Simulation summary

At the r²SCAN level, Mg14FeSn (space group P-6m2) shows a magnetisation of 0.093 T and a spin polarisation at Fermi level of -14 %.

According to r²SCAN, SrEuF4 (space group P4/mmm) has a magnetisation of 0.84 T.

At the r²SCAN+rVV10 level, NaBi2USe6 (space group R3) shows a magnetisation of 0.040 T.

According to r²SCAN, RhPt9Sn2 (space group P4/mmm) has a magnetisation of 0.19 T and a spin polarisation at Fermi level of -19 %.

According to r²SCAN+U+rVV10, RbCu4Cl7 (space group Pmn21) has a magnetisation of 0.085 T and a spin polarisation at Fermi level of -100 %.

At the r²SCAN level, Ti4CuSnC2 (space group P-6m2) shows a magnetisation of 0.072 T and a spin polarisation at Fermi level of -20 %.

According to r²SCAN, Li4(O2)9 (space group P21/c) has a magnetisation of 0.52 T.

At the r²SCAN level, Sr2Ir2Zn (space group Immm) shows a magnetisation of 0.074 T and a spin polarisation at Fermi level of -2 %.

At the r²SCAN level, Yb6Mn23 (space group Fm-3m) shows a magnetisation of 0.70 T and a spin polarisation at Fermi level of -51 %.

According to r²SCAN, Cr6MnFe (space group P4/mmm) has a magnetisation of 0.12 T and a spin polarisation at Fermi level of -29 %.

At the r²SCAN+U level, Na6NiO4 (space group Cc) shows a magnetisation of 0.16 T.

According to r²SCAN, HfMn3Pt12 (space group P4/mmm) has a magnetisation of 0.66 T and a spin polarisation at Fermi level of 17 %.

At the r²SCAN level, YFe7Co5 (space group Imm2) shows a magnetisation of 1.93 T and a spin polarisation at Fermi level of -56 %.

At the r²SCAN+U level, Cu3Mn(PO4)4 (space group Pm) shows a magnetisation of 0.15 T and a spin polarisation at Fermi level of 59 %.

At the r²SCAN level, Fe6AlSi (space group Cmmm) shows a magnetisation of 1.80 T and a spin polarisation at Fermi level of 18 %. In experiments on Fe3Al0.5Si0.5 (alloy), the saturation moment per atom is 1.38 μB (10 K, spontaneous magnetisation, vibrating sample magnetometer).

At the r²SCAN level, W2Co3Si (space group P63/mmc) shows a magnetisation of 0.13 T and a spin polarisation at Fermi level of -18 %.

At the r²SCAN level, Ba2AuF6 (space group Cmce) shows a magnetisation of 0.076 T.

At the r²SCAN+U+rVV10 level, KMgMoCl6 (space group P-31c) shows a magnetisation of 0.14 T.

According to r²SCAN+rVV10, C28H46Mn (space group P-1) has a magnetisation of 0.020 T.

According to r²SCAN+U, K2U(BO3)2 (space group R-3m) has a magnetisation of 0.15 T.

At the r²SCAN level, V2MnCo3Ga2 (space group Pn-3m) shows a magnetisation of 0.25 T and a spin polarisation at Fermi level of 100 %.

According to r²SCAN+U, BiNiO3 (bismuth nickelate) (space group R-3) has a magnetisation of 0.21 T and a spin polarisation at Fermi level of -75 %.

At the r²SCAN level, Fe2Co (space group Cmmm) shows a magnetisation of 2.48 T and a spin polarisation at Fermi level of -26 %. When Fe2Co (phase not stated) is measured, the saturation magnetisation is 2.43 T (298 K, saturation induction, approximate composition).

According to r²SCAN, Ni5Ga (space group C2/m) has a magnetisation of 0.41 T and a spin polarisation at Fermi level of -59 %.